DFT results

3R-molybdenum disulfide (R3m), Br<sub>S</sub>, substitutional site 3a, coordination number 3 with Mo ligands, mean bond length at the site 2.40 Å by DD-RSH-CAM => nearest-neighbour Br–Mo distance, charge state 0 2.59 Å, distance of the Br atom from the lattice site, charge 0 0.31 Å, nearest-neighbour Br–Mo distance, charge state -1 2.69 Å, distance of the Br atom from the lattice site, charge -1 0.35 Å